r2SCAN+rVV10 run on α-cristobalite SiO2(101) with 4.9 single silanols per nm², reaction O-SiH3* + MeOH → O-SiH2(OMe)* + H2 (co-reactant's ligand exchange; following O-H* + SiH3(NiPr2) → O-SiH3* + HNiPr2; the grafted Si is bonded to one O of the surface), 1.63 nm² cell (remark: not checked against measurements) finished: energy change on reactant adsorption (adsorbed minus separated) = -0.81 eV, ΔE from infinitely separated reactants to infinitely separated products = -1.33 eV, reaction energy ΔE_r before product desorption, referenced to the separated reactants = -1.38 eV, desorption energy of the gas-phase product = 0.06 eV
r2SCAN+rVV10 run on H-terminated Si(111) (one H per surface Si atom), etch step (*Si)3Si(OCH3) + HCl(g) → (*Si)2SiCl(OCH3) + *SiH (HCl breaking the Si-Si back bond), 1.15 nm² cell (remark: not checked against measurements) finished: energy change on adsorption of the intact reactant (negative if bound) = -0.35 eV, ΔE (separated reactants → product) = -0.14 eV
ωB97M-V//r2SCAN+rVV10 run on (0001) surface of β-Si3N4 with 6.0 NH2 nm⁻² and 6.0 NH nm⁻², etch step (*N)2SiF2 + HCl(g) → (*N)SiClF2 + *NH (HCl breaking the Si-N back bond; once the site has reacted with 1 HF; the site also has a dative bond to *NH2), 1.50 nm² cell (remark: not checked against measurements; a proton is already shared or passed in the adsorbed state) finished: energy of adsorption before the reaction step (negative if bound) = -0.91 eV
r2SCAN+rVV10 run on Cl-passivated Ge(111), reaction GeH4(g) + Cl* → GeH3* + HCl(g) (exchange with a surface group; the two bonds swap partners) at a surface Ge atom, 1.25 nm² cell (remark: not checked against measurements) finished: energy of adsorption before reaction, with negative values for bound states = -0.14 eV, reaction energy after desorption of the gaseous product, relative to the separated reactants = 0.01 eV
RPBE//r2SCAN+rVV10 run on monoclinic HfO2(-111) bearing 2.3 terminal OH and 2.3 bridging OH per nm² (hydroxylated), reaction O-SiH(NMe2)2* + H2O → O-SiH(NMe2)(OH)* + HNMe2 (co-reactant's ligand exchange; following O-H* + SiH(NMe2)3 → O-SiH(NMe2)2* + HNMe2; the grafted Si is bonded to one O of the surface), 1.31 nm² cell (remark: not checked against measurements) finished: energy change on reactant adsorption (adsorbed minus separated) = -0.68 eV, ΔE from infinitely separated reactants to infinitely separated products = -0.94 eV
rev-vdW-DF2//r2SCAN+rVV10 run on α-Al2O3(0001) after chlorination, with 5.1 terminal Cl/nm² and 5.1 bridging OH/nm², reaction O-H* + AlMe3 → O-AlMe2* + CH4 (first ligand exchange), 1.37 nm² cell (remark: not checked against measurements) finished: energy change on reactant adsorption (adsorbed minus separated) = -0.48 eV, ΔE from infinitely separated reactants to infinitely separated products = -1.83 eV, reaction energy ΔE_r before product desorption, referenced to the separated reactants = -1.93 eV, desorption energy of the gas-phase product = 0.09 eV